Computed values

crystal; space group; case; functional; remark; result; experiment
Sb4SeS5; P1; neutral antisite selenium on the antimony sublattice (Se_{Sb}) (site 2 of 4), 30-atom supercell; DFT (LDA); doubtful: the moment doesn't fit the electron count, so bands are partly filled on this k-mesh; "total spin moment per cell 0.755 μ_B; largest local spin magnetic moment μ_spin 0.210 μ_B"; -
2H-SnS2; -; two-dimensional (2D) nanosheet, number of layers: 4; DFT (LDA); -; E_vac − E_CBM 5.43 eV; SnS2 (P-3m1): electron affinity 4.16 eV (single crystal, 300 K, slight surface contamination, possible band bending, XPS and IPES)
trigonal Se; -; neutral oxygen at an interstitial site (O_{i}), 27-atom supercell; DFT-PBEsol; -; maximum displacement of a host atom from its unrelaxed position 0.417 Å; -
Al3NO3; R-3m; -; DFT-PBE; -; "cell length a 5.669 Å; lattice parameter c 14.09 Å"; -
InAlO3; Cm; -; SevenNet-l3i5 (machine-learned potential); -; atomic volume 11.9 Å^3/atom; -
Cu3In2AlO6; -; (100)-oriented slab, ~14 Å thick, indexed on the ordered crystal's axes; DFT-PBE; -; E_vac − E_CBM 5.80 eV; -
In2GaAlO6; P-6m2; -; revPBE+D3(BJ); -; "calculated widest band gap in the vicinity of the Fermi level 1.916 eV; calculated occupied-unoccupied gap 1.916 eV"; -
TiCrBr3Cl3; -; two-dimensional (2D) nanosheet; DFT-PBE; doubtful; ionisation energy 5.04 eV; -
body-centered cubic K; -; Rb substitutional, 1-in-32 replacement; WC; -; DOS within ~0.4 eV of E_F 0.697 states/eV per atom; -
Cd2ZnS2Se(11-20) slab; P3m1; 8.3 Å thick film; Stillinger-Weber (force field); -; surface formation energy 0.88 J m-2; -
SnGeO2; P4/nmm; neutral oxygen vacancy (V_{O}) (next to 4 Ge), 32-atom supercell, elemental reference states; DFT-r2SCAN; doubtful: it includes the strain energy of another functional's geometry; E_form 4.30 eV; -
NaYF4; -; (11-20)-oriented slab, t_film ≈ 8 Å, surface ∥ parent {110}_cubic, outermost Y → Sc; DFT-PBE; -; E_vac − E_CBM 1.59 eV; -
HfWO5; Pmma; neutral O interstitial, 28-atom cell, from the pure elements; DFT-PBEsol; doubtful: it includes the strain energy of another functional's geometry; E_form 0.64 eV; -
AlWMo(100) slab; I4mm; 4.8 Å thick film; DFT-r2SCAN; -; "average nearest-neighbor distance 2.573 Å; film thickness (nucleus to nucleus) 3.360 Å; shortest interatomic distance d_min 2.385 Å"; -
TiSi4C5; R3m; neutral antisite titanium on the silicon sublattice (Ti_{Si}) (site 2 of 4), 40-atom supercell, elemental reference states; DFT-PBEsol; -; E_form 1.21 eV; -
Ga2SeS; P63mc; sheet, 2 layers; PBE+D3; doubtful; ionisation energy 5.19 eV; -